DFT results

HSE06@PBE run on R-niobium(V) oxide [C2/m, #12], Ta atom occupying a Nb lattice site (Ta_Nb), 1-in-8 replacement finished: calculated widest gap near the Fermi level = 4.038 eV, calculated gap between filled and empty levels = 4.038 eV; vs expt.: undoped Nb2O5 (phase not stated): band gap 3.48 eV